At the PBEsol level, ZnCd7S2Se4Te2 [Imm2] shows a formation energy of -0.50 eV/atom. According to r2SCAN+rVV10, Pt6Ni5P [#71] (remark: doubtful: it includes the strain energy of another functional's geometry) has a formation energy of -0.13 eV/atom. At the PET-MAD-S 1.6 (machine-learned potential) level, BiInS3 [Pnma] shows a formation energy of -0.64 eV/atom. According to r2SCAN+SOC, Zr4ZnGa [#124] (remark: doubtful: it includes the strain energy of another functional's geometry) has a formation energy of -0.36 eV/atom. According to HSE06, SrCa4Au2 [P21/m] (remark: doubtful: it includes the strain energy of another functional's geometry) has a formation energy of -0.45 eV/atom. At the r²SCAN level, VW8 [#139] shows a formation energy of -0.05 eV/atom. At the PBEsol level, V4Co4SiGe3 [#215] shows a formation energy of -0.49 eV/atom. According to r2SCAN+SOC, InGaBP3 [#8] (remark: doubtful: it includes the strain energy of another functional's geometry) has a formation energy of -0.27 eV/atom. At the PET-OMat-S (machine-learned potential) level, AgPSe [#62] shows a formation energy of -0.06 eV/atom. At the r2SCAN+rVV10 level, Ti2Fe3Sb2 [#160] (remark: doubtful: it includes the strain energy of another functional's geometry) shows a formation energy of -0.25 eV/atom. At the r²SCAN level, Ba2Sc2CuAgSe6 [#6] shows a formation energy of -1.70 eV/atom. At the PET-OMAD-S (machine-learned potential) level, Mo8Ru [I4/mmm] shows a formation energy of 0.07 eV/atom. According to PBEsol, MgCu2TiS4 [#82] has a formation energy of -0.92 eV/atom. According to r2SCAN+D3(BJ), AlGaGe2Se2 [#10] has a formation energy of -0.51 eV/atom. At the HSE06 level, Ni5Co5Cu [Cm] (remark: doubtful: it includes the strain energy of another functional's geometry) shows a formation energy of -0.04 eV/atom. According to r²SCAN, Sb4SiSe8 [#216] has a formation energy of -0.31 eV/atom. According to rSCAN, PdPtF8 [#44] (remark: doubtful: it includes the strain energy of another functional's geometry) has a formation energy of -1.39 eV/atom. According to r²SCAN, YZrGe [#139] has a formation energy of -0.80 eV/atom. At the HSE06 level, YPd3Ga4 [#123] shows a formation energy of -0.74 eV/atom. According to BEEF-vdW, Cs2MgSi [#63] has a formation energy of 0.07 eV/atom. At the vdW-DF3-opt2 level, Pd3Au3Cu2 [#71] (remark: doubtful: it includes the strain energy of another functional's geometry) shows a formation energy of -0.12 eV/atom. At the HSE06 level, RuNi4Al5 [#123] (remark: doubtful: it includes the strain energy of another functional's geometry) shows a formation energy of -0.76 eV/atom. According to HSE06, Y4SeS3Te2 [#5] has a formation energy of -2.11 eV/atom. According to PET-OMat-S (machine-learned potential), Ir8Al [#139] has a formation energy of -0.13 eV/atom. At the LDA level, Ba3Ta4O12 [#229] (remark: doubtful: it includes the strain energy of another functional's geometry) shows a formation energy of -3.55 eV/atom. According to MS0, L12 PuPd3 [Pm-3m] (remark: doubtful: it includes the strain energy of another functional's geometry) has a formation energy of -0.08 eV/atom. According to OFR2, Ge3Sn2Pb3 [Fmm2] (remark: doubtful: it includes the strain energy of another functional's geometry) has a formation energy of 0.19 eV/atom. At the mBEEF level, Sn2Si5C6Ge [Cm] (remark: doubtful: it includes the strain energy of another functional's geometry) shows a formation energy of 0.23 eV/atom. According to r²SCAN, ScSnO2 [#166] has a formation energy of -2.65 eV/atom. At the rSCAN level, Sr6AlInO2 [Fm-3m] shows a formation energy of -1.38 eV/atom. At the MACE-MPA-0 (machine-learned potential) level, Hf4V4SiGe3 [#38] shows a formation energy of -0.63 eV/atom. At the SOGGA level, a sheet of ZrSn2Se6 [P-31m] (1 layer) (remark: doubtful: it includes the strain energy of another functional's geometry) shows a formation energy of -0.58 eV/atom.